Calculated properties

- low-density amorphous structure of InGaZnO4 at 5.24 grams per cubic centimetre, Ga atom (bonded to 4 O; 3.46 Å from the defect) at an O vacancy with one H 3.9 Å away (charge -1; as H on metal; the missing O was bonded to 2 In and 1 Ga; the metals nearest to the vacant site are In at 1.6 Å, In at 2.0 Å, In at 2.9 Å, In at 3.5 Å and Ga at 3.5 Å): LAK on r2SCAN geometries (remark: such values missed their lab check; a learned potential made the glass; metals trap two of the electrons, and in HSE06 such forms are almost never as stable as charge +1) ⁷¹Ga C_Q 16.1 MHz
- Cu3Al in Pmmn, interstitial O next to a vacancy of Al, with the a axis shorter than b: r²SCAN (remark: not checked against measurements; a lower pair with a displaced host atom isn't counted; only metastable, as the same atoms are lower as a pair) ΔE_f relative to the most stable O site (Cu-rich limit set by E_f = 0 for a native defect) 0.75 eV, ΔE_f relative to the most stable O site (Al-rich limit set by E_f = 0 for a native defect) 1.42 eV, formation energy relative to the most stable O site, at the midpoint of the chemical potential range 1.05 eV
- a-InGaO (In:Ga = 1:5), Ga atom (bonded to 5 O at 1.85 to 1.99 Å), defect-free, melt-quenched sample 8: r²SCAN (remark: such values missed their lab check; a learned potential made the glass; the sign means little, as η is near 1) ⁷¹Ga C_Q -18.0 MHz, EFG asymmetry parameter η 0.95
- bare GaAs(001)-c(4×4) (β structure), neutral S atom on As's site, A = 1.28 nm² per surface cell: r2SCAN+rVV10 (remark: this method missed its lab check; may include the trapping of the dopant's carrier) 8th-to-top-layer segregation energy (negative if favourable) 0.16 eV, E_seg(8→4) (negative = favourable) -0.57 eV, layer-8-to-layer-6 segregation energy, negative if favored -0.13 eV
- MoP (molybdenum phosphide) in P-6m2, hexagonal, vacancy-assisted Ag migration, substitutional on the P site, paired with V_P: RPBE on r2SCAN geometries (remark: not checked against measurements) impurity–vacancy binding energy (positive if attractive) 0.06 eV
- isolated Co(ads) at step B (triangular microfacet) of Ti(0001): transition-state theory on PBEsol (remark: the same calculation in r2SCAN+rVV10 missed its lab check on barriers) hopping rate per path for step descent at 25 °C 2.5e-10 s⁻¹, hopping rate per path for step descent at 100 °C 6.6e-06 s⁻¹, hopping rate per path for step descent at 250 °C 0.72 s⁻¹, hopping rate per path for step descent at 400 °C 450 s⁻¹
- supported Sb_6 cluster on hydroxylated α-Al2O3(0001) at a bridging-OH density of 15.3 nm⁻², prior to any reaction with the substrate: r2SCAN+rVV10 (remark: this method missed its lab check; the flat form isn't level) energy of the non-flat (heaped or upright) geometry referenced to the flat-lying geometry -1.76 eV
- the gas-phase oxidative addition IrCl(CO)3 + CH4 → IrH(CH3)Cl(CO)3: r2SCAN-D4//ωB97X-D3(BJ) (remark: the same calculation in ωB97M-V missed its lab check on activation energies) singlet TS enthalpy relative to isolated reactants (T = 298 K) 136.8 kJ/mol
- tetragonal SrTiO3 in I4/mcm, Mg on Ti's site next to interstitial H, charge 0, spin 1/2, about C1 symmetry, nucleus: O with 2 Ti at 1.92 to 2.05 Å and 2 Sr at 2.66 to 2.69 Å, 2.55 Å from the atom with the most spin: HSE06 (remark: this charge is never the stable one; some of the distortion may be the host's own) a_iso(¹⁷O) -21.3 MHz, anisotropic ¹⁷O hyperfine coupling constant b (A∥ = a + 2b) -23.2 MHz, ¹⁷O NQCC -2.54 MHz, EFG asymmetry parameter η 0.61, N↑ − N↓ in the atom's Voronoi cell 0.139 electrons, local s-channel spin population (PAW-sphere projection) 0.004 electrons
- w-aluminum nitride, Si_Al–O_N complex, charge -1, spin 1/2, about Cs symmetry, nucleus: O with 3 Al at 1.75 to 1.82 Å, part of the defect, 2.73 Å from the atom with the most spin: HSE06 a_iso(¹⁷O) 6.72 MHz, anisotropic ¹⁷O hyperfine coupling constant b (A∥ = a + 2b) -3.89 MHz, ¹⁷O NQCC 3.78 MHz, EFG asymmetry parameter η 0.33, N↑ − N↓ in the atom's Voronoi cell 0.021 electrons, local s-channel spin population (PAW-sphere projection) -0.001 electrons
- interstitial H in amorphous In2O3 (in cells of 150 atoms), realization no. 1 of the 150-atom cell, electron chemical potential at the CBM, atomic reference ½H2: HSE06 (remark: a learned potential made the glass; not checked against measurements) minimum formation energy among the sites for charge +1 -1.76 eV, minimum formation energy across sites in the -1 charge state, excluding non-hydride configurations at -1 1.27 eV
- layered hexagonal (held flat) AlN with Mg on 25% of the cation sites and Hf on 25% of the cation sites, with the dopants filling adjacent basal planes in turn, fully relaxed Al24Mg12Hf12N48 supercell: r2SCAN+rVV10 volume/cation 22.94 Å^3, c/a ratio 1.202
- monoclinic hafnium dioxide in P21/c, monoclinic, Zr_Hf–Mg_Hf complex, charge -2, atom: Zr with 7 O at 1.99 to 2.32 Å, part of the defect: HSE06 ΔSCF on r2SCAN geometries (remark: such values missed their lab check, which had only other elements) Zr 3d core-level binding energy shift relative to substitutional Zr on the Hf site in charge state 0 -0.52 eV
- beta-Ga2O3 in C2/m, Al on Ga's site next to Be on Ga's site, charge +1, spin 1, on the Ga site with 4 O at a mean 1.84 Å and the Ga site with 6 O at a mean 2.00 Å, about C1 symmetry, nucleus: Al with 6 O at 1.89 to 2.00 Å, part of the defect, 4.58 Å from the atom with the most spin: DD-PBE0 on HSE06 geometries ²⁷Al quadrupolar coupling constant 2.36 MHz, N↑ − N↓ in the atom's Voronoi cell 0.000 electrons
- an As vacancy near the interface of pseudomorphic Al0.25Ga0.75As on GaAs(001), 2.1 Å into the Al0.25Ga0.75As from interface 1, at a site bonded to 1 Al + 3 Ga: TASK (remark: one site in one model; one charge is only metastable; the same calculation in HSE06 missed its lab check) (+3/+2) charge transition level above the VBM of GaAs -0.10 eV, (+3/+1) charge transition level above the VBM of GaAs -0.30 eV, (+2/+1) charge transition level above the VBM of GaAs -0.49 eV
- α-cristobalite SiO2(101) with 4.9 single silanols per nm², band of the bend of OH bonded to Si (mixed with the Si-O stretch of OH bonded to Si; one mode per cell) at the reacting site after the step O-H* + Ir(MeCp)(chd) → O-Ir(chd)* + MeCpH (chd = 1,3-cyclohexadiene), 1.6 nm² cell: PBEsol (remark: not checked against measurements; the product may have lower forms) infrared intensity per cell for polarization perpendicular to the surface 53 km/mol